crystal  case  functional  remark  a<sub>iso</sub>(²⁷Al) [MHz]  ²⁷Al anisotropic hyperfine constant b (A∥ = a + 2b) [MHz]
AlN  Fe-on-Al substitution, charge +1, spin 2, about C3v symmetry, nucleus: Al with 4 N at 1.87 to 1.90 Å, 3.14 Å from the atom with the most spin, mean of 6 alike  PBEsol on HSE06 geometries  the isotropic part lacks core polarization  5.30  0.93